Calculated properties

pristine RuAl (110) facet, surface Al atom (bonded to 6 Ru and 3 Al, and to 2 C of the adsorbate; 0.3 Å below the adsorbate-free surface's top heavy atom) beside reacted HfCp(NMe2)3 (split into C11H22HfN3 (on Al and Ru) and H (on Ru)), coverage 1.00 per nm² by r²SCAN ΔSCF on r²SCAN+rVV10 geometries (remark: its lab check passed, but had no case like this; other products may be lower) -> XPS chemical shift of Al 2p3/2 from the substrate component 0.32 eV, initial-state part of BE(Al 2p3/2) − BE(substrate Al 2p3/2) 0.35 eV, final-state contribution to the Al 2p3/2 core-level shift relative to the substrate peak -0.03 eV
Si3N4(0001) (β phase, NH2: 6.0 nm⁻², NH: 6.0 nm⁻²), Cl atom (bonded to Ta; accepting an H bond from N; one of 4 alike) of intact adsorbed TaCl5, coverage 0.67 per nm² by r²SCAN+rVV10 (remark: a bond of the surface opens) -> bonded Cl–Ta distance 2.37 angstrom, H···acceptor distance of the hydrogen bond accepted from N 2.47 angstrom, z coordinate relative to the highest non-hydrogen atom of the slab without adsorbate 2.0 angstrom
HF/In0.5Ga0.5As(110) adsorption system with a bare substrate, coverage 0.69 per nm², intact by RPA@PBEsol//r²SCAN+rVV10 (remark: not checked against measurements; the alloy is an ordered stand-in) -> E_ad (negative values indicate attraction to the surface) -0.40 eV
AlN with dual cation substitution by Mg (25%) and Mo (8.33%) in the layered-hexagonal (h-BN-type) phase, layers held planar, stress-free, one quasi-random Al32Mg12Mo4N48 cell by PBEsol (remark: not checked against measurements) -> unit-cell dimension a 3.393 angstrom, lattice parameter c 4.222 angstrom
4H-SiC, interstitial B (B_{i}) by DD-RSH-CAM (remark: a lower state may be missing; this method missed its lab check) -> (3+/2+) level relative to the valence band maximum 1.15 eV, (3+/2+) level's depth below the conduction band minimum 2.19 eV, (2+/+) level relative to the valence band maximum 1.56 eV, (2+/+) level's depth below the conduction band minimum 1.77 eV, (+/-) level relative to the valence band maximum 2.76 eV, (+/-) level's depth below the conduction band minimum 0.58 eV
gas-phase reaction ScCp2(NHMe) → ScCp2 + NHMe by r²SCAN-D4//PBE0-D3(BJ) (remark: not checked against measurements) -> reaction enthalpy for bond cleavage at 298 K 345.1 kJ/mol
gas-phase reaction Ta(NtBu)H(NEtMe)2 → Ta(NtBu)(NEtMe) + HNEtMe by PBE0-D3(BJ) -> transition-state imaginary wavenumber (magnitude) 1050 1/cm, interatomic distance between tantalum and hydrogen in the transition state, for the bond that breaks 1.952 angstrom, interatomic distance between tantalum and nitrogen in the transition state, for the bond that breaks 2.085 angstrom, forming N-H bond length in the transition state 1.258 angstrom
the gas-phase dissociative ionization e⁻ + Nb(O)H → NbH⁺ + O + 2 e⁻ by ωB97M-V//ωB97X-D3(BJ) (remark: not checked against measurements; unsure, as CCSD(T) disagrees) -> thermochemical threshold at 0 K 14.41 eV
gaseous Zr(NCO)4, name: tetrakis(isocyanato)zirconium by ωB97X-D3(BJ) -> zero-point energy correction 1.450 eV
(2×1)-reconstructed Ge(100) surface with each dimer atom capped by a single H, band of the antisymmetric C-H stretch of CH3 bonded to Si (6 modes per cell) at the reacting site after the step Ge-H* + SiMe3(NMe2) → Ge-SiMe3* + HNMe2, 1.3 nm² cell by r²SCAN+rVV10 (remark: not checked against measurements; this method's intensities are noisy on Si and Ge, and weak ones by twofold or more; the product may have lower forms) -> IR intensity per cell from the dynamic dipole normal to the surface 14 km/mol
gas-phase reaction InMe2(OSiH3) → InMe2 + OSiH3 by ωB97M(2)//PBE0-D3(BJ) (remark: not checked against measurements) -> reaction enthalpy for bond cleavage at 298 K 425.4 kJ/mol
Si0.5Ge0.5(100)-(2×1), with one Cl on each dimer atom, etch step (*Ge)GeCl3 + Cl(g) → *Ge• + GeCl4(g) (Cl• breaking the last Ge-Ge back bond; once the site has reacted with 2 Cl2), at a site where one Ge atom starts bonded to Cl at 2.17, Cl at 2.17, Cl at 2.18, Ge at 2.57 Å, 1.22 nm² cell by transition-state theory on HSE06-D3(BJ)//r²SCAN+rVV10 with a ωB97M-V cluster correction (remark: r2SCAN+rVV10 missed its lab check on barriers; a lower path may exist; includes the strain of a crowded layer; one random arrangement of the alloy; semilocal DFT tends to lower or remove radicals' barriers; without the halogen atom's spin-orbit coupling) -> log10 of the reaction rate per free site (s⁻¹) from the gas at 1 Torr and 25 °C -2.1, log10 of the reaction rate per free site (s⁻¹) from the gas at 1 Torr and 250 °C 0.6, log10 of the reaction rate per free site (s⁻¹) from the gas at 1 Torr and 600 °C 2.1
Pt(111) slab with an Al(CH3) adsorbate layer, 1.29 nm² cell by rev-vdW-DF2 -> eΦ at an adsorbate coverage of 9.3 per nm² 4.27 eV, mean Bader partial charge summed over each adsorbate, at 9.3 adsorbates per square nanometer 1.37 e, eΦ at an adsorbate coverage of 10.1 per nm² 4.30 eV, mean Bader partial charge summed over each adsorbate, at 10.1 adsorbates per square nanometer 1.38 e
Si2N2O (Cmc21), interstitial Sn (Sn_{i}), in the lowest form on its migration path by PBEsol (remark: not checked against measurements) -> defect relaxation volume in charge state +2 at E_F = E_VBM 5.5 Å^3, trace of the relaxation volume tensor for q = +2, E_F at the CBM 26.3 Å^3
O_i in a-In-Ga-O (In:Ga = 1:1), at a site where it rests at charge 0 as a peroxide ion, with O bonded to Ga at 1.95 Å, and O bonded to Ga at 1.92 Å, Ga at 1.96 Å by r²SCAN (remark: a learned potential made the glass; not checked against measurements, and a related check on crystals missed; a single hole may be bound too weakly; one site in one model) -> (0/-) level's depth below the conduction band minimum 0.94 eV, (-/2-) level's depth below the conduction band minimum 0.79 eV, (0/-) level relative to the valence band maximum 0.80 eV, (-/2-) level relative to the valence band maximum 0.95 eV
reaction ring-C6* → chain-C6* on Si-terminated tetragonal WSi2(112), chain-C6: a chain of bare carbon atoms, ring-C6: a ring of bare carbon atoms by rev-vdW-DF2 (remark: not checked against measurements; the surface itself rearranges; a pose that displaces a surface atom is lower) -> reaction energy relative to isolated adsorbed species, without coadsorbate interactions -1.83 eV
bare Mo(110), Ru atom (bonded to 7 C, and to 4 Mo of the surface) of intact adsorbed (2,4-dimethylpentadienyl)(ethylcyclopentadienyl)ruthenium, coverage 0.89 per nm² by r²SCAN ΔSCF on r²SCAN+rVV10 geometries (remark: not checked against measurements; partly dissociated, with a bond stretched by over 18%; less sure for a transition metal in a compound) -> core-level Ru 3d5/2 binding-energy shift (relative to Ru bonded to 10 C in gaseous Ru(EtCp)(dmpd), after adding the adsorbate-free surface's work function) -1.22 eV, initial-state part of the Ru 3d5/2 shift (relative to Ru bonded to 10 C in gaseous Ru(EtCp)(dmpd), after adding the adsorbate-free surface's work function) 1.42 eV, final-state (screening) part of the Ru 3d5/2 shift (relative to Ru bonded to 10 C in gaseous Ru(EtCp)(dmpd), after adding the adsorbate-free surface's work function) -2.64 eV
rutile TiO2, (110) film at +2% biaxial strain, space group Ima2, the ideal rutile cell's axes a ≤ b by PBEsol (remark: the same calculation in r2SCAN+rVV10 missed its lab check; functionals disagree on how polar it is; the cell is polar, so this may be a frozen ferroelectric's response; r2SCAN+rVV10 missed a lab check of how strain shifts anatase's soft mode; undoped rutile TiO2 comes out much too soft) -> frequency of the a-polarised soft phonon 80 1/cm, soft-mode frequency ω_s in the b direction 80 1/cm, soft TO mode frequency for E ∥ c 56 1/cm, soft-mode fraction of the ionic dielectric tensor component ε_ion,aa 0.38, relative weight of the soft mode in the phonon part of the permittivity (E ∥ b) 0.38, soft-mode share of the c-axis lattice permittivity 0.62
zinc-blende SiC (3C, F-43m) with 3.12% In substitution on the C sublattice (1.5×10²¹ dopants/cm³), periodic array of neutral dopants, at the undoped r2SCAN lattice, no spin-orbit coupling by TASK on r²SCAN geometries (remark: not checked against measurements) -> theoretical mean energy of the majority-spin In p level in the gap (above the valence band edge) 1.62 eV, theoretical bottom of the majority-spin In p level in the gap (above the valence band edge) 1.25 eV, theoretical top of the majority-spin In p level in the gap (above the valence band edge) 1.92 eV, fractional occupation of the in-gap In p level in the majority spin channel 100 %, share on In of the majority-spin In p level in the gap 31 %
dissociation of CH3CH2CH3* into CH3CH2CH2* and H* on the Si-terminated TiSi(210) surface (lattice parameters b < c < a) by harmonic transition-state theory on r²SCAN+rVV10//rev-vdW-DF2 (remark: the same calculation in rev-vdW-DF2 missed its lab check on barriers) -> log10 k_f(200 °C) in s⁻¹ 1.3, log10 k_f(300 °C) in s⁻¹ 3.1, log10 k_f(400 °C) in s⁻¹ 4.4, log10 of the backward rate constant in site⁻¹ s⁻¹ at 300 °C and unit coverages 7.5, log10 γ at 300 °C, γ = reaction probability per gas-surface collision -8.6
native oxide of tungsten, modeled as amorphous WO3 with 4.1 OH per nm², inhibitor layer of bis(dimethylamino)dimethylsilane (bound by SiMe2(NMe2)2 + 2 H* → SiC4H13N* + C2H7N), 1.46 nm² cell by HSE06-D3(BJ)//r²SCAN+rVV10 (remark: r2SCAN+rVV10 missed its lab check on layers' densities and losses; one patch of a glass that a learned potential made; the first product reacted further) -> stepwise reaction energy per added molecule for a coverage increase from 0 to 0.7 molecules/nm² -1.88 eV, stepwise reaction energy per added molecule for a coverage increase from 0.7 to 1.4 molecules/nm² -1.38 eV, stepwise reaction energy per added molecule for a coverage increase from 1.4 to 2 molecules/nm² -0.78 eV
silicon in place of carbon close to where SiO2 meets the polar surfaces of the 4H polytype of SiC, 1.1 Å into the 4H-SiC from interface 1, the Si face, (0001), of 4H-SiC against SiO2, at a site bonded to 4 Si by TASK (remark: one site in one model; one charge is only metastable; the same calculation in HSE06 missed its lab check) -> thermodynamic transition level ε(+2/+1) relative to the 4H-SiC valence band maximum -0.68 eV, thermodynamic transition level ε(+1/0) relative to the 4H-SiC valence band maximum -0.06 eV
an isolated pair of neutral Br and Pd atoms, lowest electronic state found, relative to the separate atoms by scalar-relativistic CCSD(T) (remark: not checked against measurements) -> V(r = 0.45 Å) 3317.6 eV, V(r = 0.6 Å) 1297.0 eV, V(r = 0.7 Å) 773.0 eV, V(r = 0.8 Å) 477.3 eV, V(r = 0.9 Å) 294.5 eV, V(r = 1 Å) 180.1 eV
Ni adatom on Ni/Si-terminated δ-Ni2Si(001), ideal cut, lowest-energy termination by RPBE (remark: the same calculation in r2SCAN missed its lab check on pure metals' adatoms; this ideal face wouldn't be stable in equilibrium) -> diffusion barrier E_m along [010] 0.47 eV, activation energy for migration across [010] 1.01 eV
bare (100)-oriented silicon surface with asymmetric dimers in a primitive (2×2) pattern, Si atom (bonded to 3 Cl and Si) of intact adsorbed Si2Cl6, coverage 0.85 per nm² by HSE06 ΔSCF on r²SCAN+rVV10 geometries (remark: its lab check passed, but had no case like this; at best metastable, as a reacted form is lower; less sure, as electrons probably drifted into a level that the hole pulls down) -> E_B(Si 2p3/2) (adsorbate-free surface E_vac = 0, calibrated to one experimental line) 107.24 eV, XPS chemical shift of Si 2p3/2 from the substrate component 2.95 eV
Al(CH3)3 + HN(CH3)2 → Al(N(CH3)2)(CH3)2 + CH4 (protonolysis, gas phase) by CCSD(T)//ωB97X-D3(BJ) (remark: the same calculation in ωB97M-V missed its lab check on activation energies) -> enthalpy of activation at 298 K (singlet pathway, from separated reactants) 8.8 kJ/mol
TiN(100) (clean surface), reaction MoCl5 → MoCl4* + Cl* at a full inhibitor layer of butanethiol (bound by BuSH → C4H9S* + ½ H2; 5.6 per nm²), less one molecule per cell,, 1.78 nm² cell, gas at 10 Pa by transition-state theory on r²SCAN+rVV10 (remark: not checked against measurements; from a constrained structure, not a true saddle; other bonds change too; the adsorbed precursor is ionized, so this holds only at about one per cell; the inhibitors move aside, over an unknown barrier; the reference layer relaxed to a lower form; the top may be a constrained point on the way into the layer; with estimated vibrations) -> log10(r_net / s⁻¹) per site at 250 °C, competing reactions neglected -2.9, log10(r_net / s⁻¹) per site at 400 °C, competing reactions neglected -2.4, log10(r_net / s⁻¹) per site at 550 °C, competing reactions neglected -2.1
beta-Ga2O3 (C2/m), interstitial Cu, charge +1, no free-carrier scattering, 1e20 defects/cm³, averaged over directions by r²SCAN + T-matrix and Boltzmann transport (remark: this method missed its lab check on dopants that give free carriers; the defect's scattering is probably a little low) -> lattice thermal conductivity at room temperature with defect scattering from force-constant changes only (defect mass neglected) 16.3 W m⁻¹ K⁻¹
NiSi (Pnma), jump of one host Ni atom into a neighboring Ni vacancy, 2.69 Å jump with fractional vector -0.02, -0.5, -0.38 by r²SCAN + a wind-force scattering model (remark: this method missed its lab check; its sign is often wrong in transition metals) -> wind effective charge–resistivity product K for current along the hop direction (negative if the atom is pushed with the electrons) -183 μΩ-cm, wind effective valence–resistivity product K for current parallel to b (negative for momentum transfer that pushes the atom along the electron flow) -301 μΩ-cm, electromigration wind coefficient K, ρ × Z*_wind, with j ∥ c (negative = force in the direction of electron flow) -109 μΩ-cm
Si-doped rocksalt GaN with Si on 12.5% of cation sites and charge-compensating cation vacancies on 4.17%, stress-free, one quasi-random Ga40Si6N48 cell by LDA (remark: not checked against measurements) -> unit-cell dimension a 4.151 angstrom
orthorhombic HfO2(100) film on an amorphous SiO2 substrate, Si atom (bonded to 4 O at 1.56 to 1.67 Å; 4.1 Å from the defect's centre; 0.4 Å into the amorphous SiO2 from the interface) at interstitial O (charge 0; 1.3 Å into the amorphous SiO2 from the interface) in a stack by HSE06 (remark: one small model of the interface) -> ground-state intrinsic atomic orbital (IAO) charge on the silicon atom 1.77 e
planar-constrained hexagonal h-GaN doped with Si on 6.25% of cation sites and charge-balanced by 2.08% cation vacancies, stress-free, one quasi-random Ga44Si3N48 cell by LDA (remark: not checked against measurements) -> ΔE vs. wurtzite (B4) 452.5 meV per formula unit